Computed values

With r2SCAN, we obtain for an In atom (with a share of the trapped electrons; neighbours O at 2.10, 2.36, 2.55 and 2.60 Å; nearest metal In at 3.32 Å; 1.81 Å from the defect) at an O vacancy (charge 0; the missing O was bonded to 3 In; nearest metals In at 1.8 Å, In at 2.3 Å, In at 2.3 Å, Ga at 3.6 Å and Zn at 3.6 Å) in underdense amorphous InGaZnO4 of density 5.53 g/cm³ (remark: a learned potential made the glass) a gain of s electrons in the atom's sphere (relative to the same atom without the defect) of 0.22.

Calculations on Ru_4 cluster on 1L-WS2 (unreacted with the surface) with HSE06+D3(BJ)//r2SCAN+rVV10 (remark: the same calculation in r2SCAN+rVV10 missed its lab check) yield an energy of the heaped or upright form less the flat-lying form of -0.77 eV.

With r2SCAN+SOC, we obtain for orthorhombic In4IrCa (Pmma, #51) (r2SCAN-relaxed structure, b < c < a) a product ρλ of resistivity and mean free path (constant mean free path, along a) of 47.5 ×10⁻¹⁶ Ω m², a product ρλ of resistivity and mean free path (constant mean free path, along b) of 20.8 ×10⁻¹⁶ Ω m², a product ρλ of resistivity and mean free path (constant mean free path, along c) of 38.9 ×10⁻¹⁶ Ω m² and a product ρλ of resistivity and mean free path (constant mean free path, from the conductivity's mean over directions) of 31.7 ×10⁻¹⁶ Ω m².

Calculations on dissociation of adsorbed SiCl2F2 into SiCl2F* and F* on Si-terminated TaSi2(10-12) with RPBE//rev-vdW-DF2 (remark: not checked against measurements) yield a reaction energy (each species adsorbed separately) of -0.15 eV.

Calculations on Si2H6(ad) → SiH3SiH2(ad) + H(ad) on Ni/Si-terminated NiSi(111) precovered with 2.6 × 10¹⁴ Si atoms/cm² (slab cell with a surface area of 1.16 nm²) with RPBE//rev-vdW-DF2 (remark: the reactant is unbound in this method, so this means little) yield an activation barrier from the adsorbed reactant of 0.50 eV.

Calculations on the reaction MoO2Br2* → MoOBr2* + O* on Mo(110) precovered with 7.1 CH3 per nm² (1.12 nm² cell) with RPBE//rev-vdW-DF2 yield an activation barrier from the adsorbed reactant of 0.87 eV, an energy of the transition state relative to the gas-phase reactant of 0.40 eV and an energy of the transition state less that on the clean surface, both relative to the gas of 3.37 eV.

Calculations on a polar o-phase (Pca21) Hf0.5Zr0.5O2 (110) film with 8 layers of metal ions and vacuum on both sides (polar axis: c, cation order: alternating Hf/Zr planes, added O (as peroxide): 3 per face per 37 Å² cell) with r2SCAN+rVV10 (remark: not checked against measurements) yield a mean bond length in cation layer 7 (counted from the face with the higher vacuum level) of 2.127 Å and a mean bond length in cation layer 8 (counted from the face with the higher vacuum level) of 2.137 Å.

Calculations on wurtzite-type GaN with magnesium substituted on 16.7% and zirconium on 16.7% of the cation sites ((0001) growth plane, 0% biaxial strain, disorder represented by a single quasi-random Ga32Mg8Zr8N48 supercell) with r2SCAN+rVV10 yield an effective coordination number of Ga of 3.9, a mean bond length of Ga of 1.956 Å, an effective coordination number of Mg of 4.0, a mean bond length of Mg of 2.064 Å, an effective coordination number of Zr of 3.9 and a mean bond length of Zr of 2.064 Å.